Computed values

amorphous HfSiO₄ covered by IrRu by r²SCAN (remark: a learned potential made the glass) -> Φ_m of the separated electrode 4.702 eV, rigid work of separation 1.069 J/m²
Se replacing As or P at the interface of In₀.₅Ga₀.₅As grown on InP(001), 0.72×10¹⁴ cm⁻² by r²SCAN -> E_seg (relative to bulk InP) -0.05 eV, E_seg (relative to bulk In₀.₅Ga₀.₅As) -0.01 eV
zinc impurity on the gallium site at the ErAs(001)-on-GaAs(001) interface, arsenic-terminated, 0.78×10¹⁴ cm⁻² by r²SCAN (remark: the Fermi level reaches a band edge; an idealized interface; this method failed its lab check on Si and Ge) -> Δφ_Bn, doped minus clean interface 0.01 eV
Mo0.75W0.25S2 on SiH by r2SCAN+rVV10 with HSE06 band edges -> conduction-band offset (Mo₀.₇₅W₀.₂₅S₂ minus SiH) -1.456 eV